orthorhombic InS was studied in PBEsol-1/2, where its excess of the least direct gap over the band gap in PBEsol-1/2 equals 0.65 eV.